Q: What does PBE+D3(BJ) give for InSbSe2Te in R3m (-1% biaxial strain in the (0001) plane)?
A: The lattice constant a is 4.080 Å, the lattice constant c is 28.38 Å, the density is 6.359 g/cm³, the mean distance to the nearest neighbour is 2.844 Å, the shortest distance from Se to its first shell of neighbours is 2.802 Å and the longest distance from Se to its first shell of neighbours is 2.999 Å.

Q: What does PBE give for ordered Ga0.5Al0.5N in P3m1, no. 156 (P3m1-type order, 17% pairs of dissimilar atoms)?
A: The lattice constant a is 3.173 Å, the lattice constant c is 15.41 Å, the density is 4.626 g/cm³ and the mean distance to the nearest neighbour is 1.926 Å.

Q: What does LDA give for La2RuTiO6 in Fm-3m (at 10 GPa)?
A: The lattice constant a is 7.655 Å, the density is 7.741 g/cm³, the mean distance to the nearest neighbour is 2.052 Å, the shortest distance from Ti to its first shell of neighbours is 1.880 Å, the longest distance from Ti to its first shell of neighbours is 1.880 Å and the change in volume is -3.919 %.

Q: What does PBEsol give for Hf5VC4 in P-3m1, no. 164?
A: The lattice constant a is 3.205 Å, the lattice constant c is 15.80 Å, the density is 11.72 g/cm³ and the mean distance to the nearest neighbour is 2.194 Å.